formula; symmetry; case; functional; result
tetragonal Li2CdSe2; P-4m2; -; r2SCAN+rVV10; volume 21.9 A^3/atom
tetragonal Zr3Hg2H4; I4/mmm; (107) surface plane; r2SCAN+rVV10; specific surface energy 1.37 J m-2
monoclinic OsPS; P2_1/c; -; r2SCAN; volume 15.4 A^3/atom
Pt5Au; P4/mmm; -; r2SCAN+rVV10; "mass density 21.00 g/cm3; energy relative to the most stable decomposition products 28 meV/atom; cohesive energy 5.71 eV atom⁻¹"
Ga3InAs4 deformed to +1.6% strain; -; -; PBEsol; mixing energy relative to the binary end members 17.3 meV/atom
GaSe with 30% InSe, doped with 10^16.3 cm⁻³ Cd, grown at 575 °C with anion share 1; -; -; r2SCAN; "log₁₀(p/cm⁻³) 16.23; acceptor binding energy 0.105 eV; chemical potential excess over saturation -0.131 eV"
CuZnS2; R3m; (0001) surface; r2SCAN; specific surface energy 0.51 J m-2
CsPt2Si2; I4/mmm; -; PBE; formation enthalpy -0.49 eV atom⁻¹